DFT results

Ir7NiSn4 (C2/m) by PBEsol → formation energy from the elements -0.02 eV/atom
Ga4Ge2SeS (I-4) by SevenNet-0 (machine-learned potential) → formation energy from the elements -0.30 eV/atom
Cu3In (I4/mmm) by LDA (remark: doubtful: it includes the strain energy of another functional's geometry) → formation energy from the elements 0.02 eV/atom
ordered LaP0.25As0.75 (Cmmm) by PBEsol → formation energy from the elements -1.54 eV/atom
Cd2HgSe2Te (Imm2) by MS2 (remark: doubtful: it includes the strain energy of another functional's geometry) → formation energy from the elements -0.40 eV/atom
Te5S (P1) by HSE06+D3(BJ) → formation energy from the elements 0.02 eV/atom
Ta2RuAl3 (P6_3/mmc) by PBEsol → formation energy from the elements -0.42 eV/atom
IrCo2Al4 (Cmmm) by r2SCAN → formation energy from the elements -0.61 eV/atom
Fe2Ge (I4/mmm) by HSE06 (remark: doubtful: it includes the strain energy of another functional's geometry) → formation energy from the elements 0.00 eV/atom
Ru2NiAl3 (P4/mmm) by PET-OMat-S (machine-learned potential) → formation energy from the elements -0.67 eV/atom
Ca3ZnAl3Ge2 (P-62m) by HSE06 (remark: doubtful: it includes the strain energy of another functional's geometry) → formation energy from the elements -0.46 eV/atom
PdAg5 (Cmmm) by PET-OMat-S (machine-learned potential) → formation energy from the elements -0.05 eV/atom
PdNiCu2 (R-3m) by r2SCAN (remark: doubtful: it includes the strain energy of another functional's geometry) → formation energy from the elements 0.02 eV/atom
CoAg2Al2 (R3m) by MACE-MPA-0 (machine-learned potential) → formation energy from the elements 0.04 eV/atom
Y3LuCu4C4 (I-42m) by PET-OMat-S (machine-learned potential) → formation energy from the elements -0.23 eV/atom
Ni6AuAg3InSn (P3m1) by PBEsol → formation energy from the elements 0.06 eV/atom
Y3LuW4N12 (C2) by r2SCAN → formation energy from the elements -1.24 eV/atom
ordered Hf0.5Ti1.5Al (P-3m1) by optB88-vdW (remark: doubtful: it includes the strain energy of another functional's geometry) → formation energy from the elements -0.30 eV/atom
La4PtPd3 (Pmm2) by SOGGA → formation energy from the elements -0.81 eV/atom
Sr2SnPbH12 (R-3) by RPA@r2SCAN → formation energy from the elements 0.10 eV/atom
W2IrRh (I4/mmm) by BLYP (remark: doubtful: it includes the strain energy of another functional's geometry) → formation energy from the elements -0.18 eV/atom
CdPbO3 (R-3) by HSE06 → formation energy from the elements -0.91 eV/atom
α-RuP4 (P21/c) by r2SCAN+rVV10 (remark: doubtful: it includes the strain energy of another functional's geometry) → formation energy from the elements -0.53 eV/atom
Ca8Pd3Au3Zn2 (Fmm2) by HSE06 (remark: doubtful: it includes the strain energy of another functional's geometry) → formation energy from the elements -0.65 eV/atom